Simulation summary

O1-NiO2 (P-3m1), +3.38% shear strain between [11-20] and [1-100] | HSE06+D3 | average nearest-neighbor distance 1.837 Å | minimum first-shell coordination distance d_min of Ni 1.837 Å | longest Ni bond length in the first coordination shell 1.857 Å
SrPtO3 (P6322), in the CaPtO3 lattice | HSE06 | average nearest-neighbor distance 2.078 Å | mean bond length between the Sr site and its 6 nearest neighbours 2.417 Å
Si13C (I-4m2), in the Ge13C lattice | r2SCAN | average nearest-neighbor distance 2.383 Å | mean bond length between the Si site and its 4 nearest neighbours 2.410 Å
Sn3S2Te (P-3m1), in the Pb3S2Te lattice | r2SCAN | average nearest-neighbor distance 3.061 Å | mean bond length between the Sn site and its 6 nearest neighbours 3.082 Å
NiAs-type niobium(II) sulfide, -2.25% axial strain along [11-20] at fixed cross-section | r2SCAN | average nearest-neighbor distance 2.508 Å | minimum first-shell coordination distance d_min of Nb 2.508 Å | longest Nb bond length in the first coordination shell 2.510 Å
La5CoSn (P4/mmm), -3.6% biaxial strain in the (001) plane, other dimensions held | r2SCAN | average nearest-neighbor distance 3.042 Å | minimum first-shell coordination distance d_min of Co 2.895 Å | longest Co bond length in the first coordination shell 2.895 Å
C8H8I4 (P21/c), in the C8H8Br4 lattice | HSE06+D3 | average nearest-neighbor distance 1.337 Å | average distance from the I site to its first coordination shell 2.078 Å
rubidium dibromoiodate (R-3m), +2.4% axial strain along [0001] at fixed cross-section | HSE06 | average nearest-neighbor distance 2.923 Å | minimum first-shell coordination distance d_min of I 2.712 Å | longest I bond length in the first coordination shell 2.712 Å
Bi2VAsO8 (I-4), in the Y2VAsO8 lattice | r2SCAN | average nearest-neighbor distance 1.814 Å | mean bond length between the Bi site and its 8 nearest neighbours 2.380 Å
CsHBr2 (I4/mcm), +2.25% shear, axes [110] and [001] | HSE06 | average nearest-neighbor distance 2.212 Å | minimum first-shell coordination distance d_min of Cs 3.752 Å | longest Cs bond length in the first coordination shell 3.822 Å
Fe6CoSi (P4/mmm), +1.5% biaxial strain in the (110) plane, other dimensions held | PBEsol | average nearest-neighbor distance 2.433 Å | minimum first-shell coordination distance d_min of Si 2.436 Å | longest Si bond length in the first coordination shell 2.436 Å
Sc6Zr3SO2 (C2/m), +6.75% shear, axes [001] and [010] | r2SCAN | average nearest-neighbor distance 2.265 Å | minimum first-shell coordination distance d_min of O 2.167 Å | longest O bond length in the first coordination shell 2.487 Å
In4Pb3 (R-3m), in the In4Sn3 lattice | r2SCAN | average nearest-neighbor distance 3.013 Å | mean bond length between the Pb site and its 6 nearest neighbours 3.114 Å
MgPd4O8 (R-3m), +3.6% shear strain between [11-20] and [1-100] | r2SCAN | average nearest-neighbor distance 1.994 Å | minimum first-shell coordination distance d_min of Mg 1.923 Å | longest Mg bond length in the first coordination shell 2.257 Å
Ga6AlN3As4 (R3m), in the In6AlN3As4 lattice | PBEsol | average nearest-neighbor distance 2.387 Å | average distance from the Ga site to its first coordination shell 2.601 Å
TiNbTe (P4/nmm), in the TiNbSe lattice | r2SCAN+D3(BJ) | average nearest-neighbor distance 2.734 Å | mean bond length between the Te site and its 5 nearest neighbours 2.744 Å
rutile-type ruthenia, ε_biax = -3% in the (001) plane, all other strains zero | r2SCAN | average nearest-neighbor distance 1.889 Å | minimum first-shell coordination distance d_min of O 1.889 Å | longest O bond length in the first coordination shell 1.957 Å
Na2VS2F (C2/m), +2.25% shear, axes [010] and [100] | PBEsol | average nearest-neighbor distance 2.361 Å | minimum first-shell coordination distance d_min of V 2.388 Å | longest V bond length in the first coordination shell 2.409 Å
LaSH (P-6m2), in the YSH lattice | PBEsol | average nearest-neighbor distance 2.365 Å | mean bond length between the La site and its 3 nearest neighbours 2.137 Å
GeSeTe, sheet, -1% biaxial strain in its plane | r2SCAN | average nearest-neighbor distance 2.644 Å | geometric thickness (center to center of the outermost atoms) 3.281 Å | minimum first-shell coordination distance d_min of Te 2.805 Å | longest Te bond length in the first coordination shell 2.805 Å
Ca3Mg2Au2P4 (P-3m1), +1.2% shear, axes [0001] and [1-100] | r2SCAN | average nearest-neighbor distance 2.658 Å | minimum first-shell coordination distance d_min of P 2.452 Å | longest P bond length in the first coordination shell 3.040 Å
Pb3Sn2SSe4 (R3m), ε_biax = -4.5% in the (0001) plane, all other strains zero | r2SCAN | average nearest-neighbor distance 2.924 Å | minimum first-shell coordination distance d_min of Se 2.916 Å | longest Se bond length in the first coordination shell 3.000 Å
PbZnTe2 (R3m), ε_biax = +2% in the (0001) plane, all other strains zero | HSE06+D3 | average nearest-neighbor distance 2.800 Å | minimum first-shell coordination distance d_min of Zn 2.599 Å | longest Zn bond length in the first coordination shell 3.058 Å
TiPtSe4 (P-3m1), in the TiPtS4 lattice | r2SCAN+D3(BJ) | average nearest-neighbor distance 2.488 Å | mean bond length between the Se site and its 3 nearest neighbours 2.489 Å
Zn4Be3S6Se (R3m), on the lattice of Cd4Be3S6Se | r2SCAN | average nearest-neighbor distance 2.338 Å | mean bond length between the Zn site and its 4 nearest neighbours 2.430 Å
La2CuAu3Pb4 (P-4m2), on the lattice of La2CuAu3Sn4 | r2SCAN | average nearest-neighbor distance 2.846 Å | average distance from the Pb site to its first coordination shell 2.738 Å
Al5P3As2 (C2), in the Ga5P3As2 lattice | r2SCAN | average nearest-neighbor distance 2.381 Å | mean bond length between the Al site and its 4 nearest neighbours 2.397 Å
silver gallium disulfide (R-3m), +0.75% shear, axes [11-20] and [1-100] | HSE06 | average nearest-neighbor distance 2.383 Å | minimum first-shell coordination distance d_min of S 2.362 Å | longest S bond length in the first coordination shell 2.458 Å
Lu8AsPS4 (Amm2), in the Sc8AsPS4 lattice | r2SCAN | average nearest-neighbor distance 2.528 Å | average distance from the Lu site to its first coordination shell 2.636 Å
CoIr3Ge2 (P-6m2), in the PtIr3Ge2 lattice | r2SCAN | average nearest-neighbor distance 2.533 Å | mean bond length between the Co site and its 3 nearest neighbours 2.455 Å
Mo3TiTe8 (C2/m), in the Zr3TiTe8 lattice | rev-vdW-DF2 | average nearest-neighbor distance 2.786 Å | mean bond length between the Mo site and its 6 nearest neighbours 2.820 Å
RbKNaAs (P63mc), on the lattice of RbKNaSb | PBEsol | average nearest-neighbor distance 3.440 Å | mean bond length between the As site and its 3 nearest neighbours 3.251 Å